GaAlBAs₃ (space group Imm2); DFT (LDA); direction-averaged hole mass mh (harmonic mean) 0.183 m_0; G_VRH 56.15 GPa; polycrystalline Young's modulus (Hill) 139.3 GPa; Poisson's ratio (Hill) 0.240; Vickers hardness predicted by an empirical model 8.478 GPa
Al₃P₂As (space group P3m1); r2SCAN+rVV10; direction-averaged hole mass mh (harmonic mean) 0.333 m_0
sodium magnesium antimonide NaMg₄Sb₃ (space group R3̄m); DFT-r2SCAN; direction-averaged hole mass mh (harmonic mean) 0.332 m_0
ordered ZrS₁.₅Se₀.₅ (space group Pm); vdW-DF-cx; direction-averaged hole mass mh (harmonic mean) 0.658 m_0
potassium silver tin chloride KAgSnCl₆ (space group P312); PBEsol+SOC (remark: doubtful); direction-averaged hole mass mh (harmonic mean) 3.488 m_0
Cs₂GeCl₅Br (space group I4mm); vdW-DF2 (remark: doubtful); direction-averaged hole mass mh (harmonic mean) 1.422 m_0
Y2SSe2 (space group R-3m); DFT-r2SCAN; direction-averaged hole mass mh (harmonic mean) 1.010 m_0
LaIBr₂ (space group Cmc2₁); rVV10; direction-averaged hole mass mh (harmonic mean) 0.729 m_0; G_VRH 11.27 GPa; polycrystalline Young's modulus (Hill) 29.11 GPa; maximum zone-centre vibrational frequency of the computational cell 158.6 cm^-1; energy relative to the composition-weighted average of LaI₃ and LaBr₃ in their Cmcm forms 10.01 meV per atom; Poisson's ratio (Hill) 0.291
B₅N₄As (space group I4̄); TASK; direction-averaged hole mass mh (harmonic mean) 0.538 m_0
Sr4ZnO5 (space group I4); DFT-PBEsol (remark: doubtful); direction-averaged hole mass mh (harmonic mean) 1.462 m_0
LaBrI₂ (space group Cmcm); r2SCAN+D3(BJ); direction-averaged hole mass mh (harmonic mean) 0.735 m_0
KTlGeCl₅Br (space group Imm2); rSCAN; direction-averaged hole mass mh (harmonic mean) 1.233 m_0
potassium lithium gallium sulfide KLiGa₂S₄ (space group I4̄); r2SCAN+D3(BJ); direction-averaged hole mass mh (harmonic mean) 1.071 m_0
sodium lithium magnesium telluride NaLiMgTe₂ (space group P3m1); vdW-DF2; direction-averaged hole mass mh (harmonic mean) 0.676 m_0
LiSiNO (space group Pmmn); DFT-HSE06 (remark: doubtful); direction-averaged hole mass mh (harmonic mean) 0.671 m_0
ZnAlAsS (space group R3m); DFT-r2SCAN; direction-averaged hole mass mh (harmonic mean) 0.305 m_0
LiNbO3-type magnesium metasilicate; DFT-r2SCAN; direction-averaged hole mass mh (harmonic mean) 1.808 m_0
ZnAl₂O₄ (zinc aluminate) (space group Cmcm); PBEsol+D3; direction-averaged hole mass mh (harmonic mean) 1.436 m_0
BaSrSi₈O₁₈ (space group P312); r2SCAN+D3(BJ)-ATM; direction-averaged hole mass mh (harmonic mean) 2.026 m_0
ZnGePAs (space group Cc); DFT-PBEsol; direction-averaged hole mass mh (harmonic mean) 0.132 m_0; G_VRH 45.48 GPa; polycrystalline Young's modulus (Hill) 113.6 GPa; maximum zone-centre vibrational frequency of the computational cell 368.9 cm^-1; Poisson's ratio (Hill) 0.249; speed of sound (longitudinal, polycrystalline) 5.310 km/s
CsKSb2O4 (space group C2); DFT-r2SCAN (remark: doubtful); direction-averaged hole mass mh (harmonic mean) 2.792 m_0
Mg3ZnSe4 (space group P-43m); DFT (LDA); direction-averaged hole mass mh (harmonic mean) 0.406 m_0; energy relative to the composition-weighted average of ZnSe and MgSe in their F4̄3m forms 13.16 meV per atom
magnesium silver aluminum sulfide Mg₂AgAlS₄ (space group I4̄2m); DFT (LDA); direction-averaged hole mass mh (harmonic mean) 1.662 m_0
cesium lead fluoride CsPb₂F₅ (space group I4/mmm); optB86b-vdW; direction-averaged hole mass mh (harmonic mean) 0.874 m_0
Au₂Al₂S₂TeSe (space group P1); DFT-PBEsol; direction-averaged hole mass mh (harmonic mean) 0.412 m_0; G_VRH 16.01 GPa; polycrystalline Young's modulus (Hill) 39.86 GPa; Poisson's ratio (Hill) 0.245; speed of sound (longitudinal, polycrystalline) 2.717 km/s
francium rubidium titanium chloride FrRbTiCl₆ (space group F4̄3m); r2SCAN+D3(BJ)-ATM (remark: doubtful); direction-averaged hole mass mh (harmonic mean) 1.967 m_0
AuAlSeTe (space group I2₁2₁2₁); DFT-r2SCAN; direction-averaged hole mass mh (harmonic mean) 0.262 m_0
YBiO4 (space group C2/c); DFT-r2SCAN; direction-averaged hole mass mh (harmonic mean) 3.309 m_0
magnesium cadmium zinc telluride Mg₃CdZn₄Te₈ (space group P3m1); PBEsol+D3; direction-averaged hole mass mh (harmonic mean) 0.346 m_0
RbZnScBr6 (space group P312); DFT-HSE06 (remark: doubtful); direction-averaged hole mass mh (harmonic mean) 2.025 m_0
HfSe₂Cl₂ (space group P1̄); rVV10; direction-averaged hole mass mh (harmonic mean) 1.907 m_0; G_VRH 13.90 GPa; polycrystalline Young's modulus (Hill) 35.80 GPa; Poisson's ratio (Hill) 0.288
MgAg₂SiS₄ (space group P4̄2m); DFT-PBEsol; direction-averaged hole mass mh (harmonic mean) 1.143 m_0; G_VRH 18.36 GPa; polycrystalline Young's modulus (Hill) 50.56 GPa; C11 84.82 GPa; C12 61.48 GPa